Simulation summary

FeCu2Al4 (space group R-3m), (0001) surface, 6.6 Å film / r2SCAN / surface energy 1.50 J m-2
Hf3S2SeTe3, two-dimensional (2D) nanosheet / r2SCAN / E_vac − E_CBM 4.65 eV
AlCo2Ta2 (space group P4/mbm), Ge substitutional on Al, 1 out of 6 / PBEsol / density of states within about 0.4 eV of the Fermi energy 0.600 states/eV per atom
Au3Sn4, (100) film, about 8 Å thick (on the ordered crystal's own axes), with Ge for the outermost Sn / r2SCAN (remark: doubtful) / density of states within about 0.2 eV of the Fermi energy 0.316 states/eV per atom
Co7Ir (space group R-3m), (11-20) surface, 6.3-Å-thick slab / PBEsol / surface energy 2.77 J m-2
orthorhombic ruthenium diboride / HSE06 / density of states within about 0.4 eV of the Fermi energy 0.141 states/eV per atom
YPdGe2 (space group C2/m), Au substituting for Pd, 1 in 8 / HSE06 (remark: doubtful: the cells may differ in a second way, such as a distortion that only some of them made, so their differences needn't come from the stated change) / density of states within about 0.4 eV of the Fermi energy 0.268 states/eV per atom
Mo5Ta2 (space group R-3m), (10-11) surface, 7.6-Å-thick slab / r²SCAN+SOC / calculated band gap 0.00 eV
C5Si3TaTi (space group P3m1), neutral vacant Ti site, supercell of 40 atoms / WC / density of states within about 0.4 eV of the Fermi energy 0.212 states/eV per atom
NaMnSi2O6 (space group C2/c), (001) surface, 10.4 Å film / PBEsol / net magnetic moment μ 0.40 μB/atom
CrN2Nb2Ru (space group P4mm) / HSE06 / calculated band gap 0.00 eV
Sn2Si3C2Ge3 (space group I-4m2), (100) surface, 7.5 Å film / r2SCAN (remark: doubtful: the cells may differ in a second way, such as a distortion that only some of them made, so their differences needn't come from the stated change) / vacuum work function 4.87 eV
CdSe5Sn4, (001) surface slab, approximately 15 Å thick, {100} in cubic notation, with sulfur replacing the outermost selenium / LDA / vacuum work function 4.41 eV
TeY8 (space group P-62m), Bi substitutional on Y (12-fold site), 1 out of 24 / HSE06 / substitution energy -0.63 eV
Al2BaZn (space group R-3m) / PBEsol / formation energy from the elements -0.16 eV atom⁻¹
AlAs3In5P3 (space group P1), neutral P self-interstitial, supercell of 24 atoms / r2SCAN / maximum atomic displacement in the host lattice 1.492 Å